Calculated properties

Crystal, Case, Functional, Remark, Bader charge on Ru in the ground state [e], "Final-state Bader charge of Ru, including the core-hole charge [e]"
"bare, unpassivated (110) RuAl", "surface Ru atom (bonded to H, 6 Al and 4 Ru, and to C of the adsorbate; level with the adsorbate-free surface's top heavy atom; one of 2 alike) beside intact adsorbed CoCp2, adsorption density 1.00 nm⁻²", r2SCAN on r2SCAN+rVV10 geometries, "partly dissociated, with a bond stretched by over 18%; at best metastable, as a reacted form is lower", -1.52, -1.43